DFT results

compound & space group & case & functional & remark & result & experimental value \\
\hline
cubic ordered Zr$_3$In$_{0.5}$Al$_{0.5}$ & #200 & - & WC & - & computed energy band gap 0.00 eV & - \\
c-boron nitride & - & +1.5% [110]/[001] shear strain & LDA & - & strain energy per atom 1.916 meV per atom; shearing stress 7.170 GPa & - \\
monoclinic LaNi$_2$Y & #6 & - & PBEsol & - & atomic volume 20.4 Å³ per atom & - \\
tetragonal Cu$_2$MoNi & #123 & - & HSE06 & doubtful: a missing or small moment may come from starting with too little spin, or none & atomic volume 12.7 Å³ per atom & - \\
trigonal ordered Ga$_{0.25}$Al$_{0.75}$N & #156 & +2.4% [0001] uniaxial strain & r2SCAN & without LO-TO splitting & ω$_{max}$(Γ) 814 cm^-1 & - \\
monoclinic ordered Ta$_5$Mo$_{0.5}$W$_{0.5}$ & #12 & under biaxial strain of +0.75% in the (001) plane & EAM (force field) & - & strain energy per atom 1.966 meV per atom; average in-plane stress (σ$_{xx}$ + σ$_{yy}$)/2 (tensile > 0) 2.377 GPa & - \\
MnCo & Pmma & at 8 GPa & optB86b-vdW & - & D(E) averaged from about 0.2 eV below to about 0.2 eV above E$_F$ 0.970 states/eV per atom; average band velocity magnitude at E$_F$ 2.844 10⁵ m/s & - \\
tetragonal CuLa$_2$Sc & #99 & - & vdW-DF & - & formation energy -0.05 eV atom⁻¹ & - \\
trigonal SnTe$_6$Ti$_2$ & #162 & - & vdW-DF3-opt1 & - & D(E) averaged from about 0.2 eV below to about 0.2 eV above E$_F$ 0.622 states/eV per atom & - \\
Ba2AlTaO6 & Fm-3m & at 10 GPa & r2SCAN & without LO-TO splitting & ω$_{max}$(Γ) 840 cm^-1 & - \\
tetragonal B$_2$C$_2$Ca & #140 & - & RPA@r2SCAN & - & formation energy -0.41 eV atom⁻¹ & - \\
cubic LiPRuTi & #216 & - & PBEsol & - & minimum optical phonon frequency ω$_{min}$ at the Γ point (imaginary modes negative) 256.9 cm^-1; mean high-frequency relative permittivity 19.74; orientationally averaged refractive index in the long-wavelength limit 4.443; linear birefringence (e-ray index minus o-ray index) 0.000 & - \\
double perovskite barium lutetium tantalate & - & - & HSE06 & - & computed energy band gap 5.07 eV & - \\
monoclinic BiSSbTe$_2$ & #10 & - & HSE06+D3(BJ) & - & computed minimum direct energy gap 0.285 eV & - \\
orthorhombic yttrium oxyfluoride (YOF) & #62 & - & PBEsol & - & bulk modulus B$_0$ 99 GPa & - \\
trigonal MoSSe$_3$Ti & #156 & - & rVV10 & - & minimum optical phonon frequency ω$_{min}$ at the Γ point (imaginary modes negative) 22.96 cm^-1 & - \\
rhombohedral IrRbS$_2$ & #166 & - & PBEsol & - & atomic volume 20.5 Å³ per atom & - \\
cubic barium aluminum niobate (Ba$_2$AlNbO$_6$) & #225 & - & rSCAN & doubtful & harmonic mean of the directional hole effective masses 1.216 m0 & - \\
triclinic GaIn$_3$S$_4$Te$_2$ & #1 & - & r2SCAN & - & atomic volume 30.0 Å³ per atom & - \\
hexagonal GaMnO$_3$ & #194 & at the lattice parameters of NiGaO$_3$ & CHGNet 0.3.0 (machine-learned potential) & - & minimum optical phonon frequency ω$_{min}$ at the Γ point (imaginary modes negative) -54.62 cm^-1 & - \\
CdHgZn4Te6 & P3m1 & - & HSE06 & - & computed energy band gap 1.22 eV & - \\
monoclinic HgP$_2$ & #12 & - & PBEsol & - & formation energy 0.32 eV atom⁻¹ & - \\
tetragonal AgLa$_3$Y$_2$ & #123 & - & PBEsol & - & bulk modulus B$_0$ 39 GPa & - \\
monoclinic tetrafluoroethylene (C$_2$F$_4$) & #14 & at a pressure of 4 GPa & HSE06+D3 & doubtful: two programs disagree under rVV10 & cell parameter along the b axis 5.671 Å; volume change -18.24 % & - \\
Au3Sn2In & P-6m2 & - & LDA & - & formation energy 0.03 eV atom⁻¹ & - \\
orthorhombic InSc$_2$Zr & #47 & - & PBEsol & - & average band velocity magnitude at E$_F$ 2.324 10⁵ m/s; Voigt–Reuss–Hill shear modulus 38.90 GPa; Young's modulus (Voigt–Reuss–Hill average) 99.19 GPa; polarization-averaged intraband plasma energy 2.981 eV; direction-averaged ρλ 16.70 10⁻¹⁶ Ω m²; Hill-averaged Poisson ratio 0.275 & - \\
orthorhombic Ba$_2$CuGe$_6$Ni & #38 & at a pressure of 8 GPa & HISS+SOC & - & atomic volume 18.7 Å³ per atom & - \\
monoclinic As$_3$BiHg$_2$Sn$_2$ & #5 & - & PBEsol & - & atomic volume 29.7 Å³ per atom & - \\
orthorhombic Ca$_2$MgRh$_2$ & #71 & - & r2SCAN & - & atomic volume 21.3 Å³ per atom & - \\
L12 Ni3Co & Pm-3m & - & LDA (VWN) & - & net magnetic moment μ 0.89 μB/atom & Co0.25Ni0.75 (alloy, Fm-3m): saturation moment per atom = 0.89 μB \\
rhombohedral Ge$_5$S$_2$Se$_2$Te & #160 & - & PET-OMat-S (machine-learned potential) & - & formation energy -0.18 eV atom⁻¹ & - \\
rhombohedral GeSSeSn & #160 & - & PET-OMAD-S (machine-learned potential) & without LO-TO splitting & ω$_{max}$(Γ) 220 cm^-1 & - \\